Relaxed structures from a DFT study of these cases:
- an O vacancy with added H near the interface of amorphous HfO2 on amorphous Al2O3
- an O vacancy near the interface of amorphous HfO2 on amorphous Al2O3

They can include metastable forms and reference structures, such as a clean host or a free molecule. Learned potentials proposed many of the starting structures, and made any amorphous part.

A periodic cell (Al52Hf40O157, charge +2), relaxed in HSE06:
249
Lattice="11 0 0 0 11 0 0 0 23.3476" pbc="T T T"
Al 3.477 7.233 0.008
O 0.705 4.576 0.147
Hf 10.903 6.597 0.287
O 2.255 0.25 0.414
Hf 1.135 9.539 0.376
Hf 4.794 2.254 0.488
O 9.672 3.015 0.535
O 3.78 5.566 0.606
O 6.819 7.198 0.605
Hf 8.142 1.767 0.773
Hf 7.851 8.893 1.129
Hf 4.433 10.048 1.084
O 9.69 8.037 1.171
O 8.454 10.896 1.383
O 1.259 7.756 1.486
O 4.277 7.898 1.464
O 0.958 2.005 1.617
O 7.422 5.008 1.619
Hf 5.364 5.823 1.928
O 4.272 1.028 1.952
O 5.045 3.722 1.985
O 10.162 5.605 2.046
O 6.173 9.789 1.97
Hf 0.004 3.779 2.152
O 0.509 10.091 2.214
O 6.927 1.716 2.478
O 3.08 9.909 2.606
Hf 2.288 0.812 2.717
O 1.655 4.36 2.972
Hf 10.646 8.362 3.008
Hf 2.842 7.958 3.217
O 8.416 9.077 3.158
Hf 8.441 5.291 3.373
O 3.854 6.25 3.353
Hf 7.371 10.924 3.423
O 9.536 3.489 3.547
O 6.587 6.487 3.53
Hf 5.36 2.659 3.732
O 1.122 7.211 3.95
O 3.505 1.891 4.082
O 9.457 7.01 4.102
O 7.092 3.925 4.345
O 9.058 0.563 4.377
O 1.338 0.832 4.449
Hf 2.621 4.982 4.52
O 4.562 4.295 4.618
Hf 7.588 7.969 4.751
O 6.443 9.741 4.784
O 10.796 9.135 4.906
O 6.585 1.469 5.025
O 3.36 8.421 5.042
Hf 8.485 2.466 5.061
Hf 10.825 0.055 5.444
O 1.931 3.444 5.592
Hf 5.884 5.575 5.562
O 7.934 5.971 5.558
Hf 10.874 7.172 5.931
O 5.896 7.552 5.919
O 4.289 0.235 6.012
Hf 2.715 1.564 6.076
O 10.379 1.99 6.111
O 10.353 5.102 6.081
O 1.65 5.979 6.089
Hf 4.782 9.289 6.073
O 8.625 8.589 6.274
O 4.485 2.735 6.763
O 1.498 10.974 6.798
O 8.336 3.199 6.875
O 4.189 5.651 6.898
Hf 5.745 1.183 7.236
Hf 0.866 4.149 7.166
Hf 8.674 5.18 7.338
O 1.116 8.2 7.263
O 7.856 0.82 7.361
O 6.589 4.955 7.355
O 10.023 10.59 7.41
Hf 2.785 6.987 7.602
Hf 8.044 9.833 7.613
O 6.014 10.113 7.689
O 1.776 2.407 7.848
O 9.877 6.928 7.783
O 3.804 8.8 7.842
Hf 9.574 1.751 8
Hf 5 4.105 8.187
Hf 0.792 9.919 8.349
O 10.187 3.801 8.475
O 1.932 5.213 8.488
O 4.022 0.804 8.592
O 6.129 2.496 8.803
O 0.114 0.811 9.347
O 8.379 5.637 9.334
O 8.53 9.213 9.406
Hf 4.339 10.042 9.498
O 3.794 3.249 9.616
O 3.135 6.971 9.578
Hf 2.287 1.673 9.696
O 2.19 10.418 9.733
Hf 9.542 7.286 9.816
O 8.909 1.99 9.873
O 0.298 8.477 9.945
O 5.035 5.375 10.051
O 5.819 8.601 10.053
Hf 2.887 4.967 10.323
O 5.955 0.088 10.427
Hf 9.146 3.984 10.354
O 1.524 3.549 10.571
Hf 5.537 2.088 10.778
O 7.249 3.775 10.924
O 10.315 5.774 10.988
Hf 4.606 7.317 10.953
Hf 7.337 9.635 11.085
Hf 10.216 0.942 11.232
O 3.685 1.292 11.235
O 3.543 9.026 11.283
O 8.491 7.85 11.508
Al 6.107 4.861 11.63
Hf 1.454 9.015 11.552
O 1.219 1.373 11.715
O 8.377 0.21 11.777
O 10.195 2.955 11.827
O 3.124 6.145 11.982
O 6.175 6.588 12.013
O 4.756 3.768 12.136
O 10.92 10.136 12.115
Al 0.946 3.199 12.174
O 6.496 1.792 12.583
Al 10.695 6.124 12.669
Al 2.73 1.147 12.751
O 0.973 7.421 12.814
Al 7.529 7.261 12.938
O 6.889 9.037 13.002
O 0.735 4.762 13.1
Al 8.107 1.264 13.283
O 2.04 10.367 13.321
O 2.227 2.842 13.43
O 6.695 4.659 13.478
O 9.012 6.055 13.45
O 4.198 0.465 13.613
O 9.898 0.897 13.573
Al 2.588 6.601 13.611
Al 5.049 4.176 13.859
Al 0.286 10.723 13.907
Al 5.638 1.294 14.013
O 3.512 8.102 14.102
O 8.604 2.826 14.196
Al 8.24 4.543 14.205
O 4.275 5.668 14.31
Al 3.534 9.943 14.362
O 7.071 0.351 14.531
Al 1.457 4.103 14.664
Al 6.772 9.576 14.693
O 6.691 7.268 14.758
Al 10.179 2.131 14.916
O 0.808 1.194 14.995
O 5.263 2.756 14.965
Al 4.848 7.207 14.989
O 1.899 5.86 15.129
O 10.713 9.605 15.186
O 10.726 3.852 15.36
O 5.119 9.55 15.379
O 8.148 9.064 15.71
O 3.026 10.883 15.818
O 8.255 5.233 15.89
O 2.245 3.252 16.005
Al 8.103 7.229 15.978
Al 2.17 1.415 16.088
O 9.581 1.118 16.249
O 9.927 7.021 16.258
Al 9.267 10.335 16.332
Al 10.215 5.178 16.513
Al 0.023 8.42 16.487
Al 5.706 2.587 16.692
O 4.264 7.081 16.694
Al 2.34 6.226 16.852
Al 4.368 10.485 16.981
O 7.446 2.818 17.057
O 5.17 1.044 17.222
O 1.595 7.889 17.201
O 5.636 4.293 17.315
Al 7.481 4.614 17.414
O 0.769 5.374 17.423
Al 8.52 1.571 17.53
O 7.198 7.017 17.535
O 10.334 9.676 17.619
O 7.975 10.914 17.627
Al 1.987 3.562 17.748
O 2.438 1.758 17.82
Al 5.498 7.623 17.847
O 9.502 4.477 18.015
O 3.11 4.965 18.036
O 5.474 9.381 18
O 2.942 10.179 18.221
Al 4.747 4.956 18.645
Al 2.065 8.759 18.687
Al 6.885 10.16 18.737
O 9.118 2.002 19.105
O 0.83 3.554 19.066
O 7.492 5.044 19.171
Al 10.95 5.157 19.179
O 5.207 6.565 19.226
Al 10.646 10.395 19.218
Al 2.657 0.629 19.269
Al 7.92 6.87 19.324
O 9.667 6.822 19.518
O 7.593 8.743 19.507
O 0.815 0.643 19.572
Al 8.747 3.774 19.603
O 0.611 9.011 19.68
O 2.963 7.998 19.985
O 6.662 0.354 20.076
O 0.983 6.315 20.108
Al 0.884 2.292 20.249
O 2.655 2.126 20.3
O 5.021 4.301 20.308
O 9.376 10.694 20.376
Al 8.213 1.208 20.487
Al 10.879 7.637 20.494
O 3.688 10.744 20.591
O 7.692 2.922 20.742
O 10.072 4.266 20.656
Al 2.539 6.457 20.914
Al 5.614 6.039 20.998
O 7.168 6.92 21.032
Al 3.632 3.235 21.147
Al 7.126 8.653 21.211
Al 3.866 9.002 21.154
Al 5.262 0.289 21.279
O 2.719 4.732 21.259
O 5.567 9.366 21.432
O 5.031 2.153 21.495
Al 6.318 3.405 21.593
O 4.269 6.989 21.722
O 0.406 2.424 21.954
Al 9.387 10.512 22.133
O 10.915 8.171 22.203
O 8.43 0.979 22.259
O 6.313 5.014 22.332
Al 10.306 3.912 22.409
O 8.206 9.248 22.457
O 1.916 6.593 22.652
O 9.323 5.534 22.799
O 3.112 9.002 22.854
O 10.897 10.915 22.897
O 3.171 3.082 23.004
O 5.237 0.31 23.077
Al 2.462 4.755 23.054
Al 0.916 1.375 23.303
O 6.66 2.735 23.267
Al 7.634 5.715 23.33

A periodic cell (Al52HHf40O157, charge +3), relaxed in HSE06:
250
Lattice="11 0 0 0 11 0 0 0 23.3476" pbc="T T T"
Al 3.473 7.238 0.012
O 0.696 4.581 0.149
Hf 10.89 6.599 0.284
O 2.233 0.272 0.407
Hf 1.128 9.555 0.412
Hf 4.787 2.258 0.496
O 9.662 3.014 0.542
O 3.769 5.573 0.614
O 6.8 7.193 0.611
Hf 8.132 1.766 0.788
Hf 7.838 8.888 1.141
Hf 4.431 10.05 1.082
O 9.666 8.019 1.179
O 8.427 10.889 1.386
O 1.24 7.748 1.504
O 4.274 7.897 1.471
O 0.939 2.008 1.618
O 7.412 5.006 1.626
Hf 5.359 5.834 1.934
O 4.267 1.02 1.951
O 5.036 3.725 1.992
O 6.154 9.778 2.006
O 10.156 5.611 2.054
Hf 10.995 3.782 2.155
O 0.45 10.076 2.222
O 6.925 1.719 2.5
O 3.012 9.905 2.534
Hf 2.285 0.831 2.704
O 1.651 4.346 2.977
Hf 10.645 8.316 3.01
Hf 2.84 7.96 3.204
O 8.405 9.068 3.169
Hf 8.43 5.287 3.377
O 3.857 6.259 3.367
Hf 7.352 10.916 3.433
O 9.521 3.485 3.545
O 6.587 6.493 3.538
Hf 5.352 2.683 3.744
O 1.153 7.142 3.973
O 3.505 1.886 4.082
O 9.46 6.996 4.117
O 9.047 0.554 4.37
O 1.33 0.839 4.432
O 7.079 3.928 4.354
Hf 2.584 5.02 4.521
O 4.532 4.31 4.638
Hf 7.595 7.965 4.765
O 10.827 9.107 4.899
O 6.484 9.758 4.865
O 6.565 1.481 5.043
O 3.378 8.507 4.987
Hf 8.482 2.456 5.055
Hf 10.822 0.041 5.409
O 1.926 3.462 5.602
Hf 5.87 5.581 5.569
O 7.926 5.965 5.567
Hf 10.887 7.157 5.94
O 5.901 7.558 5.93
O 4.277 0.228 6.034
Hf 2.704 1.566 6.057
O 10.377 1.968 6.095
O 10.369 5.083 6.079
Hf 4.777 9.278 6.102
O 1.661 5.978 6.168
O 8.662 8.55 6.287
O 4.454 2.732 6.761
O 1.495 10.973 6.776
O 8.352 3.187 6.874
O 4.201 5.701 6.935
Hf 5.75 1.187 7.208
Hf 0.895 4.153 7.197
O 7.86 0.812 7.329
O 6.57 4.906 7.342
Hf 8.67 5.161 7.316
O 1.136 8.192 7.28
O 10.02 10.581 7.392
Hf 8.032 9.827 7.577
Hf 2.77 6.959 7.71
O 6 10.126 7.728
O 9.91 6.884 7.783
O 1.787 2.398 7.857
O 3.819 8.755 7.889
Hf 9.583 1.735 7.978
Hf 4.954 4.101 8.168
Hf 0.783 9.924 8.314
O 10.201 3.788 8.48
O 2.062 5.132 8.535
O 4.007 0.802 8.619
O 6.115 2.481 8.769
O 0.123 0.807 9.341
O 8.356 5.624 9.313
O 8.519 9.197 9.369
Hf 4.36 10.049 9.508
Hf 2.304 1.67 9.701
O 3.846 3.239 9.677
O 3 6.989 9.748
Hf 9.536 7.272 9.779
O 2.178 10.383 9.751
O 8.909 1.974 9.858
O 0.263 8.499 9.908
O 5.016 5.431 10.053
O 5.816 8.59 10.083
Hf 9.128 3.968 10.318
O 5.976 0.088 10.429
Hf 2.934 4.942 10.434
O 1.552 3.536 10.584
Hf 5.556 2.083 10.747
O 7.201 3.746 10.841
O 10.315 5.747 10.936
Hf 4.582 7.352 11.015
Hf 7.362 9.63 11.055
Hf 10.216 0.949 11.218
O 3.696 1.281 11.254
O 3.566 9.07 11.343
O 8.497 7.815 11.476
Hf 1.454 9.084 11.451
Al 6.117 4.889 11.553
O 1.217 1.369 11.717
O 8.384 0.216 11.776
O 10.185 2.971 11.82
O 4.769 3.815 12.141
O 6.149 6.59 12.057
O 10.921 10.143 12.098
Al 0.935 3.199 12.171
O 3.228 6.09 12.162
O 6.499 1.804 12.6
Al 10.667 6.118 12.606
O 0.909 7.453 12.741
Al 2.73 1.14 12.754
Al 7.554 7.249 12.921
O 6.945 9.032 12.962
O 0.766 4.807 13.079
Al 8.123 1.258 13.286
O 2.042 10.355 13.323
O 2.214 2.843 13.421
O 6.826 4.628 13.367
O 9.052 6.059 13.438
Al 2.357 6.715 13.549
O 4.195 0.451 13.637
O 9.917 0.892 13.577
Al 5.254 4.071 13.821
Al 0.293 10.709 13.897
Al 5.661 1.233 14.01
O 3.452 8.035 14.099
O 8.628 2.806 14.22
Al 8.324 4.534 14.188
Al 3.534 9.913 14.343
O 7.091 0.308 14.526
Al 1.5 4.094 14.642
O 4.667 5.501 14.737
O 6.765 7.292 14.723
Al 6.839 9.525 14.653
Al 10.21 2.119 14.92
O 0.838 1.172 14.998
O 5.345 2.706 14.971
Al 4.9 7.421 15.027
O 2.041 5.835 15.091
O 5.151 9.358 15.238
O 10.726 9.606 15.191
O 10.758 3.861 15.329
H 4.589 5.218 15.66
O 8.178 9.068 15.735
O 3.076 10.844 15.833
O 8.281 5.225 15.873
O 2.281 3.236 15.993
Al 8.132 7.231 15.973
Al 2.192 1.393 16.091
O 9.613 1.132 16.269
O 9.949 7.018 16.251
Al 9.277 10.352 16.346
Al 10.227 5.174 16.501
Al 0.018 8.434 16.501
Al 5.74 2.571 16.712
O 4.27 7.124 16.707
Al 2.343 6.248 16.854
O 7.462 2.827 17.097
Al 4.3 10.529 17.105
O 1.596 7.9 17.201
O 5.172 1.046 17.254
O 5.63 4.305 17.284
Al 7.498 4.634 17.406
O 0.79 5.38 17.384
O 7.198 7 17.517
Al 8.555 1.588 17.551
O 10.339 9.686 17.631
O 7.985 10.937 17.632
Al 2.01 3.557 17.735
O 2.452 1.745 17.822
Al 5.512 7.638 17.871
O 9.515 4.488 18.009
O 3.135 4.97 18.001
O 5.469 9.405 17.965
O 2.901 10.193 18.264
Al 4.763 4.955 18.653
Al 2.042 8.753 18.71
Al 6.885 10.182 18.731
O 0.84 3.569 19.039
O 9.142 2.01 19.129
O 7.492 5.043 19.162
Al 10.955 5.165 19.168
O 5.214 6.567 19.229
Al 10.633 10.404 19.236
Al 2.621 0.647 19.317
Al 7.914 6.867 19.327
O 9.661 6.826 19.512
O 7.551 8.737 19.486
O 0.788 0.667 19.584
Al 8.749 3.781 19.609
O 0.597 9.019 19.699
O 2.965 8.007 19.991
O 6.656 0.367 20.072
O 0.989 6.332 20.084
O 2.625 2.15 20.313
Al 0.849 2.327 20.25
O 5.018 4.303 20.308
O 9.351 10.683 20.383
Al 8.211 1.213 20.501
Al 10.867 7.636 20.501
O 10.089 4.268 20.648
O 3.675 10.762 20.606
O 7.693 2.932 20.748
Al 2.534 6.466 20.923
Al 5.608 6.043 21.012
O 7.165 6.921 21.032
Al 3.622 3.242 21.16
Al 7.113 8.655 21.207
Al 3.853 9.016 21.168
Al 5.259 0.298 21.284
O 2.711 4.742 21.262
O 5.558 9.375 21.417
O 5.023 2.158 21.497
Al 6.316 3.404 21.604
O 4.264 6.992 21.727
O 0.38 2.43 21.957
Al 9.368 10.505 22.146
O 10.889 8.159 22.206
O 8.421 0.98 22.268
O 6.306 5.014 22.336
Al 10.293 3.915 22.416
O 8.184 9.243 22.463
O 1.908 6.604 22.655
O 9.31 5.525 22.798
O 3.111 9.009 22.864
O 10.882 10.906 22.901
O 3.171 3.094 23.009
O 5.242 0.311 23.08
Al 2.454 4.762 23.062
Al 0.884 1.379 23.302
O 6.653 2.734 23.275
Al 7.626 5.713 23.34

A periodic cell (Al52Hf40O158), relaxed in r2SCAN:
250
Lattice="11 0 0 0 11 0 0 0 23.3476" pbc="T T T"
Al 3.492 7.277 0.031
O 0.708 4.633 0.183
Hf 10.907 6.657 0.302
O 2.293 0.329 0.418
Hf 1.174 9.602 0.408
Hf 4.818 2.293 0.499
O 9.662 3.083 0.587
O 6.773 7.269 0.635
O 3.762 5.619 0.671
Hf 8.167 1.792 0.788
Hf 4.471 10.078 1.111
O 9.65 8.049 1.226
Hf 7.845 8.942 1.199
O 8.443 10.913 1.444
O 1.249 7.81 1.527
O 4.302 7.928 1.494
O 0.989 2.072 1.634
O 7.447 5.085 1.588
Hf 5.397 5.875 1.93
O 4.317 1.07 1.986
O 5.082 3.763 1.968
O 10.194 5.656 2.067
Hf 0.07 3.848 2.192
O 6.145 9.806 2.151
O 0.472 10.149 2.223
O 6.956 1.732 2.498
O 3.023 9.934 2.525
Hf 2.299 0.856 2.712
O 1.694 4.466 3.041
Hf 10.68 8.39 3.024
Hf 2.871 7.984 3.223
O 8.414 9.108 3.231
Hf 8.46 5.312 3.34
O 9.554 3.51 3.52
O 3.95 6.314 3.466
O 6.63 6.544 3.515
Hf 7.373 10.961 3.517
Hf 5.352 2.644 3.692
O 1.166 7.245 3.996
O 3.512 1.863 4.093
O 9.483 7.013 4.107
O 7.094 3.953 4.296
O 9.083 0.634 4.367
O 1.312 0.9 4.417
O 4.557 4.245 4.591
Hf 2.655 5.067 4.644
Hf 7.639 7.958 4.794
O 10.789 9.181 4.897
O 6.579 1.494 5.001
Hf 8.488 2.529 5.035
O 3.396 8.631 4.962
O 6.748 9.828 5.185
Hf 10.832 0.097 5.421
Hf 5.824 5.593 5.492
O 1.926 3.451 5.569
O 7.892 5.965 5.559
Hf 10.784 7.155 5.928
O 5.884 7.578 5.884
O 4.304 0.22 6.018
O 10.239 4.994 5.974
Hf 2.713 1.559 6.069
O 10.389 2.057 6.138
O 1.519 5.966 6.163
Hf 4.772 9.27 6.191
O 8.794 8.376 6.337
O 4.411 2.722 6.73
O 4.008 5.681 6.659
O 1.486 10.977 6.755
O 8.23 3.163 6.875
Hf 0.761 4.094 7.096
O 1.103 8.214 7.228
Hf 5.71 1.207 7.276
O 6.448 4.957 7.306
Hf 8.591 5.12 7.31
O 9.961 10.589 7.338
O 7.793 0.799 7.353
Hf 7.971 9.794 7.428
O 1.796 2.409 7.836
O 9.997 6.705 7.785
Hf 2.65 6.954 7.752
O 5.947 10.128 7.792
O 3.814 8.675 7.911
Hf 9.506 1.703 7.995
Hf 4.816 4.148 8.122
Hf 0.745 9.925 8.317
O 1.915 5.117 8.44
O 10.127 3.751 8.452
O 3.987 0.818 8.577
O 6.04 2.575 8.787
O 8.424 9.095 9.205
O 0.097 0.799 9.269
O 8.307 5.585 9.29
O 4.494 5.765 9.451
Hf 4.378 10.06 9.541
Hf 2.307 1.667 9.681
Hf 9.522 7.23 9.732
O 2.183 10.36 9.686
O 8.834 1.947 9.845
O 3.808 3.358 9.76
O 2.454 7.176 9.841
O 0.133 8.562 9.827
O 5.813 8.543 10.002
Hf 9.119 3.927 10.326
Hf 2.65 5.026 10.329
O 5.985 0.091 10.372
O 1.444 3.48 10.506
Hf 5.555 2.128 10.802
O 7.205 3.799 10.949
O 10.365 5.719 10.867
Hf 4.595 7.228 10.854
Hf 7.352 9.576 10.96
Hf 10.284 0.819 11.182
O 3.724 1.246 11.209
O 3.625 9 11.258
O 8.524 7.787 11.416
Hf 1.524 8.846 11.352
O 1.275 1.307 11.625
O 8.48 0.062 11.679
O 10.185 2.856 11.746
O 6.194 6.438 11.893
O 3.28 6.033 12.002
O 0.044 10.031 12.034
Al 0.923 3.089 12.133
Al 6.303 4.697 12.101
O 6.628 1.642 12.445
O 4.898 3.676 12.381
Al 10.723 6.06 12.57
O 1.041 7.313 12.699
Al 2.774 1.078 12.751
Al 7.574 7.177 12.848
O 6.887 8.942 12.826
O 0.728 4.677 12.982
Al 8.222 1.164 13.183
O 9.069 5.97 13.34
O 2.1 10.397 13.342
O 2.141 2.728 13.438
O 10.011 0.836 13.462
O 4.287 0.443 13.594
Al 2.673 6.588 13.588
O 6.828 4.669 13.76
Al 5.824 1.127 13.925
Al 0.345 10.633 13.878
O 8.662 2.712 14.081
O 3.44 8.129 14.065
Al 5.133 4.039 14.211
Al 8.488 4.456 14.329
O 7.26 0.152 14.364
O 4.483 5.835 14.356
Al 3.577 9.951 14.38
Al 1.368 4.054 14.601
O 6.879 7.32 14.639
Al 6.917 9.417 14.556
Al 10.188 2.061 14.881
O 5.919 2.501 14.905
Al 4.983 7.49 14.886
O 2.113 5.634 15.015
O 0.769 1.071 15.05
O 5.234 9.348 15.132
O 10.657 9.591 15.146
O 10.483 3.991 15.184
O 4.164 3.77 15.699
O 8.162 9.052 15.773
O 3.132 10.942 15.856
O 8.298 5.278 15.95
Al 8.167 7.228 16.001
O 1.701 3.18 16.085
Al 3.621 5.417 16.101
O 9.502 1.158 16.233
Al 2.077 1.418 16.183
O 9.966 7.048 16.267
Al 9.23 10.365 16.332
Al 0.056 8.467 16.489
Al 5.55 2.761 16.628
Al 10.205 5.221 16.566
O 4.54 7.001 16.581
O 1.589 8.122 17.141
O 7.376 2.885 17.187
Al 4.268 10.696 17.213
O 5.13 1.2 17.386
O 5.753 4.515 17.406
Al 8.447 1.617 17.539
Al 7.534 4.67 17.507
O 0.662 5.289 17.529
O 7.273 7.056 17.587
O 10.294 9.751 17.621
O 7.925 10.948 17.64
Al 1.794 3.769 17.748
Al 5.567 7.639 17.848
O 2.403 1.806 17.892
O 3.222 4.87 17.909
O 5.431 9.427 17.941
O 9.404 4.483 18.073
O 2.918 10.257 18.343
Al 2.046 8.757 18.647
Al 4.76 4.98 18.716
Al 6.839 10.194 18.733
O 9.124 1.983 19.131
O 0.841 3.63 19.228
Al 10.916 5.209 19.227
Al 10.631 10.425 19.215
Al 2.605 0.703 19.347
O 7.487 5.112 19.33
O 5.21 6.625 19.272
Al 7.916 6.907 19.393
O 7.484 8.76 19.545
Al 8.711 3.77 19.646
O 9.651 6.899 19.579
O 0.766 0.685 19.652
O 0.612 9.061 19.707
O 2.939 8.039 20.017
O 6.651 0.341 20.13
O 0.934 6.344 20.223
Al 0.849 2.325 20.319
O 2.61 2.129 20.442
O 5.011 4.323 20.367
O 9.356 10.652 20.402
Al 8.218 1.19 20.505
Al 10.876 7.715 20.53
O 9.998 4.299 20.719
O 3.683 10.793 20.671
O 7.647 2.888 20.751
Al 2.522 6.505 20.937
Al 5.626 6.088 21.025
Al 3.614 3.273 21.19
O 7.19 6.973 21.168
Al 3.841 9.047 21.173
Al 5.264 0.316 21.331
O 2.723 4.784 21.304
Al 7.106 8.715 21.272
O 5.538 9.39 21.521
O 5.012 2.18 21.56
Al 6.307 3.44 21.608
O 4.27 7.017 21.759
O 0.378 2.489 22.017
Al 9.43 10.504 22.157
O 8.482 0.992 22.288
O 10.909 8.28 22.258
O 6.289 5.043 22.37
Al 10.285 3.966 22.452
O 8.196 9.292 22.524
O 1.917 6.657 22.696
O 9.33 5.621 22.826
O 3.124 9.046 22.899
O 10.927 10.969 22.929
O 5.33 0.336 23.139
O 3.171 3.135 23.064
Al 2.462 4.807 23.094
Al 0.944 1.436 23.317
O 6.691 2.767 23.285
Al 7.622 5.828 23.281
